Simulation summary

compound, space group, system, theory, surface energy per unit area [J/m2]
FePdSb4, P21/c, "(001) surface, 6.4 Å film", PBEsol, 0.60